{"compound": "monoclinic LiAgH2F4", "space_group": "P2/m, no. 10", "method": "vdW-DF2", "mixing energy relative to AgHF2 and LiHF2 in the R-3m structure [meV/atom]": 16.16}